- bare Al(111), ordered monolayer of the phosphonic acid C18H39O3P (R-PO(OH)2 → RPO3H* + ½ H2, R = octadecyl), 4.15 molecules per nm², 2 per cell: r2SCAN+rVV10 on rev-vdW-DF2 geometries (remark: not checked against measurements) work function of the uncoated surface 4.15 eV